Computed values

formula, symmetry, case, functional, remark, result
FrAuI2Cl, I4/mmm, -, PET-MAD-S 1.6 (machine-learned potential), without LO-TO splitting, highest zone-center phonon frequency 317 cm⁻¹
Cu3CoSe4, "P-43m, #215", -, hybrid DFT (HSE06), -, density of states within about 0.4 eV of the Fermi level 0.429 states/eV per atom; spin polarisation near the Fermi level 25.30 %; largest spin moment on one atom 2.087 μB
TaRu3Al2, "P4/mmm, #123", -, r²SCAN+SOC, -, volume 14.2 Å³ per atom
KCrSeTe, R3m, "(11-20) surface, 3.9 Å film", DFT (r2SCAN), -, net magnetic moment 0.75 μB per atom